Simulation summary

* tetragonal Mn$_2$Co$_4$SiGe (space group P4/nmm, No. 129), 2 + 2 superlattice: DFT-PBEsol density of states within about 0.4 eV of the Fermi level 0.397 states/eV per atom, spin polarisation near the Fermi level 57.91 %, largest spin moment on one atom 3.032 μB, magnetocrystalline anisotropy (positive for an easy axis) 0.001 meV/atom, magnetocrystalline anisotropy per volume (positive for an easy axis) 0.020 MJ/m³, orbital moment of the most magnetic element 0.014 μB